Simulation summary

| Compound | Case | Theory | Remark | Quadrupole coupling C_Q of ⁶⁷Zn [MHz] |
|---|---|---|---|---|
| a-InGaZnO4 obtained at a quenching rate of 270 K ps⁻¹ | Zn atom (bonded to 4 O; 3.16 Å from the defect) at interstitial H (charge -1; as a hydroxyl; nearest metals Zn at 2.4 Å, Zn at 2.5 Å, Ga at 2.5 Å, Zn at 2.9 Å and Zn at 3.1 Å) | LAK on r²SCAN geometries | such values missed their lab check; a learned potential made the glass; metals trap two of the electrons, and in HSE06 such forms are almost never as stable as charge +1 | 13.4 |